Simulation summary

crystal & system & theory & remark & change in adsorption energy from the clean surface (positive if weaker) [eV] \\
\hline
HCOOH adsorbate on the Ru(0001) slab with a pre-existing adlayer of 1.9 Cp rings/nm² & supercell area of 1.59 nm² & RPBE//rev-vdW-DF2 & the same calculation in rev-vdW-DF2 missed its lab check on clean surfaces; the clean surface's cell may differ in width & 0.26 \\
atomic O coadsorbed with Cp on Mo(110) (Cp preadsorbed at 2.3 per nm²) & supercell area of 1.75 nm² & rev-vdW-DF2 & this method missed its lab check on clean surfaces; the clean surface's cell may differ in width & -0.05 \\